First-principles data

HCl attack on Ga(OH)2(H2O)–OIn(OH)2(H2O) with rupture of the Ga–O bond in aqueous solution (molecular model of indium, gallium, zinc or tin oxides such as IGZO or ITO), extra explicit H2O: 3, etchant: 1 mol/L, preassociated, pathway: metal binds incoming ligand first by ωB97M-V/C-PCM//B3LYP-D4 (remark: this method missed its lab check; the vibrations don't confirm a saddle; includes the metal's uptake of water; the metal may hold too few waters; forms with a further bridge, which can be much lower, were left out) -> Gibbs energy of the first transition state relative to the separated reactants (Ga-Cl forms, 25 °C) -91.4 kJ/mol
α-cristobalite SiO2(101) slab with single (Q3) silanols at a coverage of 4.9 nm⁻², surface O atom (bonded to 2 Si, and to Y of the adsorbate; 1.7 Å below the adsorbate-free surface's top heavy atom) beside the adsorbed product of the step Y-O-H* + HfCl4 → Y-O-HfCl3* + HCl (earlier: YCp3 binds at O-H and loses Cp as CpH, then H2O replaces the grafted group's Cp with OH, releasing CpH (twice)), adsorption density 0.61 nm⁻² by HSE06 ΔSCF on r2SCAN+rVV10 geometries (remark: its lab check passed, but had no case like this; one OH had gained or lost an atom beforehand, which the equation doesn't show; the product may have lower forms) -> core-level O 1s binding energy (from the vacuum level of the adsorbate-free surface, calibrated to one measured line) 538.55 eV, core-level O 1s binding-energy shift (relative to the substrate's own line) 0.59 eV